compound, method, remark, result
Pnnm Pd2B(110) on P21/m V2O5(001), r2SCAN+rVV10, -, shortest film–substrate distance 2.17 Å; interfacial dipole -2.90 eV
WC-type MoP(10-10)/hexagonal Ba4Ta2O9(10-10), r2SCAN+rVV10, this method failed a lab check: work of separation, separation work 0.31 J m⁻²
Bi on InGaP2(001), r2SCAN meta-GGA, -, areal energy density of the interface 0.56 J m⁻²
Ba3Ti on top of a-HfO2, r2SCAN meta-GGA, a learned potential made the glass; this method failed a lab check: effective work function on HfO₂, effective work function 3.257 eV